Calculated properties

| Formula | Case | Method | Remark | C 1s core-level binding energy (CLBE, from the surface's pre-adsorption vacuum level, aligned to one measured peak) [eV] |
|---|---|---|---|---|
| hydroxylated (-111) surface of monoclinic ZrO2 (2.3 terminal OH/nm², 2.3 bridging OH/nm², 2.3 H2O/nm²) | C atom (in C2H5Zn; bonded to 3 H and C) of the adsorbed product of the step O-H* + ZnEt2 → O-ZnEt* + C2H6, at a coverage of 0.75/nm² | r2SCAN ΔSCF on r2SCAN+rVV10 geometries | its lab check passed, but had no case like this; the product may have lower forms | 289.42 |
| a-SiO2 capped with 2.1 trimethylsiloxy and 2.1 OH groups per nm² | surface C atom (bonded to 3 H, and to O of the adsorbate; 1.0 Å below the adsorbate-free surface's top heavy atom) beside reacted O2 (turned into CH3O2 (with CH3 from the slab, on Si)), at a coverage of 0.69/nm² | r2SCAN ΔSCF on r2SCAN+rVV10 geometries | its lab check passed, but had no case like this; one small patch, and a learned potential made the glass; the surface is metastable, as it has a lower form; other products may be lower | 291.28 |